DFT results

formula; space group; system; theory; remark; result
Fe3MnHf2(01-12); R-3m; outermost layer half a plane of MnFe, subsurface Hf; r²SCAN; -; work function 3.74 eV
V1.5Ti1.5O5; C2/c; random substitutional alloy; r2SCAN+U; -; energy of formation -2.91 eV per atom
scheelite scandium orthovanadate; -; Fe_{Sc} defect; r2SCAN with HSE06 band edges; further charges may be stable; "zero phonon line (hole capture at charge -1) 2.74 eV; relaxation energy (hole capture at charge -1) 0.46 eV; mean phonon energy (hole capture at charge -1) 85 meV; lower bound on the Huang Rhys factor (hole capture at charge -1) 5.5; classical barrier to nonradiative capture (hole capture at charge -1) 2.80 eV; emission peak if radiative (hole capture at charge -1) 2.28 eV"
ZnMg3O4; Pmmm; N_{O} defect, 2s site at (0.5, 0, 0.24); r2SCAN with HSE06 band edges; -; "unpaired electrons (charge +1) 2; unpaired electrons (charge 0) 1; unpaired electrons (charge -1) 0.00"
MgZn3S4; P-43m; S on Zn's site; HSE; -; "transition level above valence band (-1/-2) 2.39 eV; transition level below conduction band (-1/-2) 1.18 eV"
ThCuTlSe3; Cmcm; N_{Se} defect, 8f site at (0, 0.37, 0.57), most favorable growth conditions for the defect; r2SCAN+rVV10 with HSE06 band edges; further charges may be stable; "formation energy with Fermi level at valence band top (charge 0) 2.05 eV; formation energy with Fermi level at valence band top (charge -1) 2.47 eV"
CaZrO3; R-3c; (10-11) surface, ending in half a plane of CaO over O; r²SCAN; -; "outer atoms move out from slab middle (Ca) -0.12 Å; outer atoms move out from slab middle (O) -0.39 Å"
zinc-blende GeSi; -; Pd_{i} defect, under the most favorable growth conditions for the defect; r2SCAN with HSE06 band edges; further charges may be stable; "formation energy with Fermi level at valence band top (charge +2) 2.33 eV; formation energy with Fermi level at valence band top (charge +1) 2.10 eV; formation energy with Fermi level at valence band top (charge 0) 1.98 eV"